At the r2SCAN-L level, Sc$_8$CdAg$_3$ (No. 12) shows a density of states within about 0.4 eV of the Fermi level of 1.459 states/eV per atom.